DFT results

compound & symmetry & case & method & remark & result \\
\hline
HgBe$_3$Te$_4$ & I-42m & H$_{i}$ center & r2SCAN+rVV10, against HSE06's band edges & - & donor CTL below the CB minimum 1.24 eV; E$_A$ − E$_V$ 0.69 eV; ionisation energy of the defect's deepest level with respect to the closer band edge 0.69 eV; defect formation energy of interstitial hydrogen in the +1 charge state for E$_F$ at the top of the valence band 1.31 eV \\
Na$_2$Cu$_2$MgZnTe$_4$ & P2$_1$/m & H$_{i}$ center & r2SCAN, against HSE06's band edges & - & donor CTL below the CB minimum 1.02 eV; ionisation energy of the defect's deepest level with respect to the closer band edge 0.24 eV; E$_A$ − E$_V$ 0.24 eV; defect formation energy of interstitial hydrogen in the +1 charge state for E$_F$ at the top of the valence band 1.27 eV \\
tetragonal Cu2 Mg1 Si1 Te4 & #121 & point defect H_i & r2SCAN+rVV10, against HSE06's band edges & - & donor CTL below the CB minimum 1.09 eV; E$_A$ − E$_V$ 0.47 eV; ionisation energy of the defect's deepest level with respect to the closer band edge 0.47 eV; defect formation energy of interstitial hydrogen in the +1 charge state for E$_F$ at the top of the valence band 1.36 eV \\
Sr$_2$BiInO$_6$ & P2$_1$/c & Na$_{Sr}$ center & r2SCAN, against HSE06's band edges & - & donor CTL below the CB minimum 1.48 eV; E$_A$ − E$_V$ 0.72 eV; ionisation energy of the defect's deepest level with respect to the closer band edge 0.72 eV \\
Ba2GaNbO6 & P-3m1 & K on Ba's site & r2SCAN, against HSE06's band edges & - & donor CTL below the CB minimum 3.71 eV; ionisation energy of the defect's deepest level with respect to the closer band edge 0.92 eV; depth of the impurity acceptor level above the top of the valence band 0.92 eV \\
AgCuAl$_2$Te$_4$ & I-4 & H$_{i}$ center & r2SCAN, against HSE06's band edges & - & donor CTL below the CB minimum 1.30 eV; E$_A$ − E$_V$ 0.76 eV; ionisation energy of the defect's deepest level with respect to the closer band edge 0.76 eV; defect formation energy of interstitial hydrogen in the +1 charge state for E$_F$ at the top of the valence band 1.13 eV \\
AlTiSbO$_6$ & Pnc2 & F$_{i}$ center & r2SCAN, against HSE06's band edges & - & donor CTL below the CB minimum 1.99 eV; E$_A$ − E$_V$ 2.06 eV; ionisation energy of the defect's deepest level with respect to the closer band edge 1.99 eV \\
SrCu$_2$O$_2$ & I4$_1$/amd & N$_{O}$ center & r2SCAN, against HSE06's band edges & - & donor CTL below the CB minimum 2.56 eV; depth of the impurity acceptor level above the top of the valence band 1.40 eV; ionisation energy of the defect's deepest level with respect to the closer band edge 1.40 eV \\
CaAl2O4 & P21/m & interstitial Ag & r2SCAN, against HSE06's band edges & - & donor CTL below the CB minimum 1.51 eV; ionisation energy of the defect's deepest level with respect to the closer band edge 1.51 eV; E$_A$ − E$_V$ 5.83 eV \\
TlI-type stannous sulfide & - & H$_{i}$ center & a hydrogen-like model (on r2SCAN+rVV10's band mass) & a hydrogen-like estimate & donor CTL below the CB minimum 0.00 eV; ionisation energy of the defect's deepest level with respect to the closer band edge 0.00 eV \\
Se2S6 & Fddd & As on Se's site & r2SCAN+rVV10, against HSE06's band edges & - & donor CTL below the CB minimum 2.22 eV; E$_A$ − E$_V$ 1.82 eV; ionisation energy of the defect's deepest level with respect to the closer band edge 0.85 eV; peak position of the acceptor luminescence band 1.65 eV; classical capture barrier 3.83 eV \\
Zn$_3$Ga$_6$AlGe$_3$N$_{13}$ & P6$_3$ & C$_{N}$ center & r2SCAN, against HSE06's band edges & - & donor CTL below the CB minimum 2.81 eV; depth of the impurity acceptor level above the top of the valence band 1.01 eV; ionisation energy of the defect's deepest level with respect to the closer band edge 1.01 eV \\
KMg$_2$BiTe & Pnnm & H$_{i}$ center & r2SCAN, against HSE06's band edges & relaxed again to a volume 8% larger than its try's & donor CTL below the CB minimum 0.92 eV; ionisation energy of the defect's deepest level with respect to the closer band edge 0.70 eV; E$_A$ − E$_V$ 0.70 eV; defect formation energy of interstitial hydrogen in the +1 charge state for E$_F$ at the top of the valence band 0.93 eV \\
GaAl$_5$Sb$_2$As$_4$ & P-4m2 & H$_{i}$ center & r2SCAN+rVV10, against HSE06's band edges & - & donor CTL below the CB minimum 1.03 eV; E$_A$ − E$_V$ 0.38 eV; ionisation energy of the defect's deepest level with respect to the closer band edge 0.38 eV; defect formation energy of interstitial hydrogen in the +1 charge state for E$_F$ at the top of the valence band 1.46 eV \\
Sr$_4$SnSe$_2$S$_3$ & R-3m & H$_{i}$ center & r2SCAN, against HSE06's band edges & - & donor CTL below the CB minimum 1.20 eV; E$_A$ − E$_V$ 1.05 eV; ionisation energy of the defect's deepest level with respect to the closer band edge 1.05 eV; defect formation energy of interstitial hydrogen in the +1 charge state for E$_F$ at the top of the valence band 0.77 eV \\
Al$_4$P$_2$I$_3$Br$_3$ & I-4 & Te$_{I}$ center & r2SCAN, against HSE06's band edges & - & donor CTL below the CB minimum 3.08 eV; E$_A$ − E$_V$ 1.12 eV; ionisation energy of the defect's deepest level with respect to the closer band edge 1.12 eV; peak emission energy E$_{em}$ of the defect 1.55 eV; classical capture barrier 1.46 eV \\
Se$_6$S & C2 & H$_{i}$ center & r2SCAN+rVV10, against HSE06's band edges & relaxed again to a volume 9% smaller than its try's & donor CTL below the CB minimum 1.34 eV; E$_A$ − E$_V$ 0.99 eV; ionisation energy of the defect's deepest level with respect to the closer band edge 0.72 eV; defect formation energy of interstitial hydrogen in the +1 charge state for E$_F$ at the top of the valence band 0.95 eV \\
ordered In$_{0.25}$Al$_{0.75}$Sb & Pmm2 & H$_{i}$ center & r2SCAN+rVV10, against HSE06's band edges & - & donor CTL below the CB minimum 1.12 eV; E$_A$ − E$_V$ 0.12 eV; ionisation energy of the defect's deepest level with respect to the closer band edge 0.12 eV; defect formation energy of interstitial hydrogen in the +1 charge state for E$_F$ at the top of the valence band 1.70 eV \\
magnesium monosulfide & P6$_3$/mmc & N$_{S}$ center & r2SCAN, against HSE06's band edges & - & donor CTL below the CB minimum 3.19 eV; N acceptor level above the valence band maximum 1.08 eV; ionisation energy of the defect's deepest level with respect to the closer band edge 1.08 eV \\
RhAsSe & P213 & interstitial H & r2SCAN+rVV10, against HSE06's band edges & - & donor CTL below the CB minimum 0.24 eV; E$_A$ − E$_V$ 1.29 eV; ionisation energy of the defect's deepest level with respect to the closer band edge 0.24 eV; defect formation energy of interstitial hydrogen in the +1 charge state for E$_F$ at the top of the valence band 0.81 eV \\
TeSe$_2$ & C2 & H$_{i}$ center & r2SCAN+rVV10, against HSE06's band edges & - & donor CTL below the CB minimum 0.57 eV; E$_A$ − E$_V$ 0.75 eV; ionisation energy of the defect's deepest level with respect to the closer band edge 0.57 eV; defect formation energy of interstitial hydrogen in the +1 charge state for E$_F$ at the top of the valence band 0.97 eV \\
Ag$_3$Hg$_2$Al$_3$Te$_8$ & P-4 & H$_{i}$ center & r2SCAN+rVV10, against HSE06's band edges & - & donor CTL below the CB minimum 0.63 eV; E$_A$ − E$_V$ 0.74 eV; ionisation energy of the defect's deepest level with respect to the closer band edge 0.63 eV; defect formation energy of interstitial hydrogen in the +1 charge state for E$_F$ at the top of the valence band 1.00 eV \\
SrCuMgGaS$_4$ & P3$_1$ & P$_{S}$ center & r2SCAN, against HSE06's band edges & - & donor CTL below the CB minimum 2.62 eV; E$_A$ − E$_V$ 1.15 eV; ionisation energy of the defect's deepest level with respect to the closer band edge 1.15 eV; peak position of the acceptor luminescence band 1.62 eV; classical capture barrier 1.81 eV \\
MgBe$_2$S$_3$ & Cmc2$_1$ & P$_{S}$ center & r2SCAN, against HSE06's band edges & - & donor CTL below the CB minimum 3.71 eV; E$_A$ − E$_V$ 1.72 eV; ionisation energy of the defect's deepest level with respect to the closer band edge 1.72 eV; peak position of the acceptor luminescence band 2.85 eV; classical capture barrier 3.97 eV \\